First-principles data

beta-Ga2O3 (C2/m), Tc on Ga's site, charge +2, spin 1, on the Ga site with 6 O at a mean 2.00 Å, about C1 symmetry, nucleus: Ga with 6 O at 1.91 to 2.18 Å, 3.17 Å from the atom with the most spin by HSE06 (remark: the isotropic part lacks core polarization) → A_iso(⁶⁹Ga) 29.7 MHz, Ga-69 dipolar hyperfine constant A_dip (A∥ = A_iso + 2A_dip) 1.50 MHz
phosphosilicate glass (P/Si molar ratio 0.125, simulated as Si32P4O74), reaction Si-O + H2S → Si-SH + H-O of one molecule with one Si-O bond, a single typical 1.61 Å bond between the attacked Si (bound to 4 O) and the leaving O (bound to 2 Si, bond angle 158°) by r2SCAN+rVV10 (remark: not checked against measurements; the glass is a bond-switching model) → energy of the pre-reaction complex relative to the gas-phase molecule and the bare glass -0.23 eV
amorphous Ti42C17N41 with one Ti atom replaced by Rh, site average by RPBE on r2SCAN geometries (remark: not checked against measurements; a learned potential made the glass; only 1 site gave a value; sites were chosen for an easy hop of the host's atom) → binding energy of the solute–V_Ti pair at neighbouring sites (positive = bound) 0.54 eV, ΔQ relative to Ti self-diffusion (ΔEm − Eb, vacancy mechanism, Eb > 0 for attraction) -0.63 eV
aqueous species Pb(C6H5O2)(H2O)2⁺, seesaw, singlet, ligand bound by 1 phenolic O and 1 phenolic OH, protonated at coordinated phenolic O; ligand, in any protonation state: catecholate by ωB97M-V/SMD//B3LYP-D4 with 12 explicit outer waters → net intrinsic atomic orbital charge of the outer-sphere water molecules 0.15 e
SiO2-covered GaN(1-100), O atom (bonded to 1 Si at 1.60 Å and 1 Ga at 1.84 Å with an angle of 130°; 5.0 Å from the defect's centre; 0.9 Å into the amorphous SiO2 from the interface) at an N vacancy (charge +1; 3.4 Å into the GaN from the interface) in a stack by PBEsol ΔSCF on HSE06 geometries (remark: atoms' shifts narrowly missed their lab check; one small model of the interface) → O 1s CLS vs. mean BE inside defect-free a-SiO2 -0.72 eV, initial-state component of the O 1s binding-energy shift, referenced to the average peak position inside the pristine a-SiO2 0.51 eV, final-state shift ΔEFS(O 1s) vs. the mean line inside a-SiO2 without the defect -1.23 eV
zircon-type hafnium orthosilicate, Mn_Hf, spin-polarized, total moment 4 μB at charge state +1 and 3 μB at charge state 0 by HISS (remark: the spin is unsure; such values missed their lab check) → vertical transition energy for radiative electron capture, initial charge state +1 5.57 eV, Franck-Condon photoionization energy for hole release from charge +1 2.64 eV
NH2- and NH-covered beta-phase Si3N4(0001) (6.0 and 6.0 per nm², respectively), Zr atom (in a molecule with no bond to the surface; bonded to 4 N) of intact adsorbed Zr(NMe2)4, surface coverage 0.67 nm⁻² by PBEsol ΔSCF on r2SCAN+rVV10 geometries (remark: its lab check passed, but had no case like this; its calibration, in a metal, may not carry over; less sure for a transition metal in a compound) → Zr 3d5/2 core-level binding energy (CLBE, from the surface's pre-adsorption vacuum level, aligned to one measured peak) 184.31 eV
tungsten mononitride (Pm-3m), V_W–Br complex by r²SCAN (remark: not checked against measurements; the lowest interstitial has a host atom off its site, which may take a high barrier to reach; in the undisturbed crystal it would dissolve less, bind to vacancies much more strongly and perhaps move faster; the small cell strains the interstitial, raising its energy) → log10 of the vacancy concentration per host atom required to trap 50% of the Br at 100 °C -62.9, log10 of the vacancy concentration per host atom required to trap 50% of the Br at 400 °C -34.9, log10 of the vacancy concentration per host atom required to trap 50% of the Br at 800 °C -21.9
Si (Fd-3m), interstitial Co at the perfect screw dislocation, Burgers vector 1/2⟨110⟩, line along ⟨110⟩, core structure: glide set, reconstructed with a double period, one defect per 15.4 Å of line by r²SCAN → nearest-neighbor distance of Co at the dislocation core, charge state +1 2.35 Å, net atomic charge of Co at the dislocation core from Löwdin population analysis, charge state +1 0.76 e, m_Hirshfeld(Co) at the dislocation core, q = +1 1.60 μB, distance from the dislocation core center to the most stable site, q = +1 5.3 Å, percentage excess in Voronoi volume, in the pristine core, at its preferred site in charge state +1 -0.7 %
freestanding polar orthorhombic (Pmn2_1) HfO2 (010) slab with 6 cation layers, reference cell for hkl: 3.4 × 5.1 × 3.8 Å, adsorbate loading per face: 1 H2O per 26 Å² by one-shot HSE06 on r2SCAN+rVV10 orbitals and geometries (remark: not checked against measurements; sensitive to the arrangement of H) → change in ionization potential relative to the bare film (from the bulk VBM, averaged over both surfaces) -1.67 eV
monoclinic zirconium oxide, F_i–Cl_O pair, charge -1, spin 1/2, on the O site with 3 Zr at a mean 2.09 Å, about C1 symmetry, nucleus: Zr with 6 O at 2.12 to 2.30 Å and 1 Cl at 2.48 Å, with the most spin by PBEsol on HSE06 geometries (remark: hardly checked against measurements for such a metal; much of the isotropic part may be the PAW potential's error; the isotropic part is numerically unsure by about 3 MHz; the orbital term is left out, and may be large; the isotropic part lacks core polarization) → isotropic hyperfine parameter a for zirconium-91 41.6 MHz
second transition structure along the aqueous reaction pathway for F⁻-mediated Si–O scission in SiO2 modeled as a Si(OSiH3)(OH)2-OSiH3 cluster, 1 further explicit water, etchant at 1 mol/L, associative path; at this point: Si-O breaks by B3LYP-D4/C-PCM → Si–O distance to the leaving group 2.383 Å, magnitude of the imaginary wavenumber 176 cm^-1
amorphous Ga-Zn oxide (Ga:Zn = 2:1), 19 non-hydroxyl O atoms (those within 4 Å of the defect) at an O vacancy holding two H (charge +2; as one H on metal and a hydroxyl; the missing O was bonded to 2 Ga and 2 Zn; nearest metals Ga at 1.7 Å, Ga at 2.3 Å, Zn at 2.4 Å, Zn at 2.5 Å and Ga at 3.5 Å) by r²SCAN (remark: not checked against measurements; a learned potential made the glass; without the cell's charged background, about 0.2 eV higher per unit of positive charge) → mean initial-state ΔEB(O 1s) relative to the same atoms with no defect 0.21 eV
rutile (titania), Re_Ti, overall spin moment 2 μB when the defect charge is +1, 3 μB when it is 0, metastable arrangement when it is +1 by r²SCAN (remark: depends on the cell's size; such values missed their lab check) → structural relaxation energy of the q = +1 state from the atomic positions of the q = 0 state 0.63 eV, Huang–Rhys factor on the q = +1 potential energy surface, starting from the q = 0 structure 12, effective vibrational energy ħΩ of the charge +1 state along the +1/0 configuration coordinate 40 meV, structural relaxation energy of the q = 0 state from the atomic positions of the q = +1 state 0.58 eV, Huang–Rhys factor on the q = 0 potential energy surface, starting from the q = +1 structure 11, effective vibrational energy ħΩ of the charge 0 state along the +1/0 configuration coordinate 37 meV
the gas-phase protolysis WO(CH3O)3Cl + CH3OH → WO(CH3O)4 + HCl by PW6B95-D3(BJ)//ωB97X-D3(BJ) (remark: the same calculation in ωB97M-V missed its lab check on transition metals' reaction enthalpies) → ΔH_rxn at 298 K 25.0 kJ mol⁻¹
lead-doped 3C-SiC (F-43m) with [Pb_Si] = 7.6×10²⁰ cm⁻³ (1.56% of that sublattice), periodic neutral impurities, r2SCAN lattice of the undoped host, spin-orbit coupling neglected by TASK on r2SCAN geometries (remark: not checked against measurements) → CB velocity ratio (doped/undoped, corrected for zone folding, at the EF expected for 1 e⁻ per dopant) 0.99, fraction of spectral weight remaining in the unfolded conduction band at the one-electron-per-dopant filling level 98 %, fraction of conduction-band weight on lead at the level one electron per dopant would fill to 1.4 %, projection of the pristine host conduction band onto the atom the dopant replaces, at the Fermi energy assuming one electron per dopant 1.1 %